When Sn3Pt3LaBa2 (space group #155) is calculated with rev-vdW-DF2 (remark: doubtful: the cell and its end members may not have kept one structure), the energy of mixing ΔE_mix (reference states: BaPtSn and LaPtSn, both in space group P-6m2) is 34.09 meV/atom.